At the r2SCAN level, a Ta-on-Hf substitution (Ta_Hf) in Hf2Zr3TiN6 in No. 12 (1 in 6) shows an average DOS within approximately ±0.4 eV of the Fermi level of 0.362 states/eV per atom.
According to HSE06, a Mg-on-Cu substitution (Mg_Cu) (site 1 of 2) in enargite-type Cu3SbS4 (1 in 12) has an energy of substitution of -1.2 eV.